[ωB97M-V//ωB97X-D3(BJ)] CH₃F⁺ → CH₂F⁺ + H (gas phase) (remark: not checked against measurements): fragmentation energy at 0 K = 0.94 eV
[r2SCAN-D4//ωB97X-D3(BJ)] gas-phase ion-pair formation e⁻ + InMe(SMe) → In(SMe)⁺ + CH3⁻ + e⁻ (remark: not checked against measurements): thermodynamic threshold energy at 0 K = 8.83 eV
[RPBE//rev-vdW-DF2] reaction Al(acac)(CH3)2* → Al(CH3)2* + acac* on Ru(0001), acac: acetylacetonate (remark: a pose with a barely broken bond is lower; only an estimate, as no saddle converged; further bonds break past the saddle; the reactant is unbound in this method, so this means little): E_TS − E_IS, with the adsorbed reactant as initial state = 0.94 eV
[scalar-relativistic MP2] Mo + Sn system (two neutral atoms in free space), head-on approach along the lowest potential curve found, at the stated c.m. energy (remark: not checked against measurements): closest-approach distance at 3000 eV = 0.501 Å